compound, system, functional, remark, result
near-interface O vacancy in Al2O3/Al0.25Ga0.75N(0001), "1.1 Å into the amorphous Al2O3 from interface 1, the Ga face, (0001), of Al0.25Ga0.75N against Al2O3, total charge +1, reaction: H in the O vacancy → the vacancy + H on a nearby anion", r2SCAN, "one path at one site in one model; the products have a lower arrangement; only H's modes are counted, with one too many at the saddle; not checked against measurements", "ΔE_ZPE‡ (forward, H) 0.110 eV; zero-point energy contribution to the forward reaction barrier for deuterium 0.078 eV; zero-point contribution to the barrier of the back reaction with hydrogen -0.027 eV; zero-point shift of the backward barrier, ²H -0.019 eV; reaction ZPE change, products minus reactants, with ¹H 0.137 eV; zero-point energy contribution to ΔE of reaction, with deuterium 0.097 eV"
electron-attachment-induced fragmentation of vapor-phase C2F5COF into CF3CF2CO⁻ and neutral F, parent molecule: pentafluoropropionyl fluoride, PBE0-D3(BJ)//ωB97X-D3(BJ), not checked against measurements, thermochemical reaction threshold ΔE(0 K) 3.43 eV
pair of neutral Y and Ir atoms in vacuum, "lowest-lying state found, taken as positive with the positive pole at Ir", scalar-relativistic r2SCAN, -, dipole moment at R = 0.8 Å -2.89 D; dipole moment at R = 0.9 Å -3.56 D; dipole moment at R = 1 Å -3.89 D; dipole moment at R = 1.1 Å -4.32 D; dipole moment at R = 1.2 Å -4.64 D; dipole moment at R = 1.3 Å -4.78 D
unpassivated silicon (100) in the p(2×2) tilted-dimer structure, "B atom (in BCl2; bonded to 2 Cl, and to Si of the surface) of reacted BCl3 (split into BCl2 (on Si) and Cl (on Si)), coverage = 0.85/nm2", HSE06 ΔSCF on r2SCAN+rVV10 geometries, "not checked against measurements; other products may be lower; less sure, as electrons probably drifted into a level that the hole pulls down", ΔE_B(B 1s) relative to B bound to 3 Cl in BCl3(g) -3.77 eV
CH3C(O)OOH + SiH(GeH3)2(SiH3) → CH3COOH + SiH(GeH3)(SiH3)(OGeH3) (in water), "undissociated species, c = 1 mol/L, pure H2O as implicit solvent only", ωB97M-V/C-PCM//B3LYP-D4, checked against only a few measurements, ΔG at 25 °C -404.6 kJ/mol
amorphous oxide with a metal composition of In:Ga:Zn = 2:1:1, "O atom (bonded to 1 In, 1 Ga and 1 Zn at 1.83 to 2.08 Å) (the lower in coupling of 2 such), quenched structure 5, no defects", HSE06 on r2SCAN geometries, such values missed their lab check; a learned potential made the glass, ¹⁷O quadrupolar coupling constant C_Q 5.52 MHz
gaseous P(OMe)2⁺, "singlet, cation of: dimethoxophosphorus", ωB97X-D3(BJ), -, shortest distance from the central phosphorus atom to a ligand oxygen atom 1.525 Å; max. central atom-ligand distance d(P-O) 1.546 Å; angle O-P-O 105 °
amorphous oxide with a metal composition of In:Ga:Zn = 10:1:1, "O atom (bonded to 3 In and 1 Ga; 3.56 Å from the defect) at an O vacancy (charge +2; the missing O was bonded to 4 In; nearest metals In at 2.1 Å, In at 2.3 Å, In at 2.7 Å, In at 2.9 Å and In at 3.2 Å)", r2SCAN, such values missed their lab check; a learned potential made the glass, ¹⁷O quadrupolar coupling constant C_Q 1.84 MHz; EFG asymmetry parameter η 0.31